A neutral Sc-on-Rh antisite (next to 8 Sc) in Sc4Rh5In (P4/mmm) (40-atom cell) was studied in HSE06, where its computed gap between filled and empty levels equals 0.000 eV.
Vanadium at the lanthanum position in hexagonal lanthanum(III) oxide (sublattice concentration 1/18) was studied in HSE06, where its computed gap between filled and empty levels equals 3.175 eV, its net spin moment of the cell equals 2 μB and its largest spin moment on one atom equals 1.474 μB.
C_Be in zinc-blende beryllium monosulfide (sublattice concentration 1/27) was studied in PBEsol, where its computed gap between filled and empty levels equals 0.844 eV.
Cl_Se (site 2 of 2) in Pb₇S₄Se₃ (C2/m, no. 12) (sublattice concentration 1/9) was studied in HSE06, where its computed gap between filled and empty levels equals 0.000 eV.
Within r2SCAN+D3(BJ), Bi_Te (site 1 of 3) in monoclinic arsenic(III) telluride (16.7% Bi doping) is found to have a computed gap between filled and empty levels of 0.000 eV.
Within HSE12, Nb_Ti in K₂TiAs₂ (Ibam, no. 72) (sublattice concentration 1/6) is found to have a computed gap between filled and empty levels of 0.638 eV, a net spin moment of the cell of 1 μB and a largest spin moment on one atom of 0.413 μB.
Neutral V_N (site 2 of 3) in Al₄N₃P (Pm, no. 6) (supercell of 32 atoms) was studied in HSE06, where its computed gap between filled and empty levels equals 0.000 eV.
Neutral V_S in chalcopyrite CuTlS₂ (I4̄2d, no. 122) (supercell of 32 atoms) was studied in vdW-DF2, where its computed gap between filled and empty levels equals 0.000 eV.
Within HSE06, P substituting for S in a sheet of In2TeS (1 in 9) is found to have a computed gap between filled and empty levels of 0.829 eV, a net spin moment of the cell of 1 μB and a largest spin moment on one atom of 0.445 μB.
A neutral Si vacancy (next to 2 Ge, 1 Si and 1 Sn) in Sn5Ge3Si4 (P1) (24-atom cell) was studied in HSE06, where its computed gap between filled and empty levels equals 0.000 eV.
Within r2SCAN+rVV10, Ga₂₃GeSe₁₂S₁₂ (P31m, no. 157) is found to have a computed gap between filled and empty levels of 0.000 eV.
Ta6NbVC4 (P3m1) was studied in HSE06, where its computed gap between filled and empty levels equals 0.000 eV.